{"compound": "Cd0.875Zn0.125S/MgS0.5625Se0.3125Te0.125 heterojunction, strained to Cd0.5625Mg0.4375S (001)", "method": "HSE06+SOC", "electron barrier from the first layer into the second [eV]": 1.205, "hole barrier from the first layer into the second [eV]": -0.100, "calculated first layer's gap [eV]": 2.189, "calculated second layer's gap [eV]": 3.293}
{"compound": "InP0.5As0.5/InP0.1875As0.8125 heterojunction, strained to GaSb (001)", "method": "HSE06+SOC", "electron barrier from the first layer into the second [eV]": -0.138, "hole barrier from the first layer into the second [eV]": -0.079, "calculated first layer's gap [eV]": 0.610, "calculated second layer's gap [eV]": 0.393}
{"compound": "PbTiO3/LaLu0.75Al0.25O3 heterojunction, strained to KTaO3 (001)", "method": "a dielectric-dependent hybrid+SOC", "remark": "this method failed a lab check: barrier for electrons", "electron barrier from the first layer into the second [eV]": 3.641}
{"compound": "Al0.9375In0.0625As/GaSb0.3125As0.6875 heterojunction, strained to GaAs (001)", "method": "HSE06+SOC", "electron barrier from the first layer into the second [eV]": -0.027, "hole barrier from the first layer into the second [eV]": -0.987, "calculated first layer's gap [eV]": 1.923, "calculated second layer's gap [eV]": 0.909}